Q: What does HSE06-D3(BJ) on r2SCAN+rVV10 geometries give for a bilayer of GaSe-type In2SSe (Se-In-In-S from the bottom) on GaSe-type In2SSe (S-In-In-Se from the bottom) midway between AbbA BccB and AbbA CaaC stacking (sites labeled bottom to top, uppercase for anions and lowercase for cations) (remark: not checked against measurements; sensitive to the layer spacing, which this method didn't relax)?
A: The total energy minus that of the AbbA BccB stacking sequence is 25.59 meV per unit cell.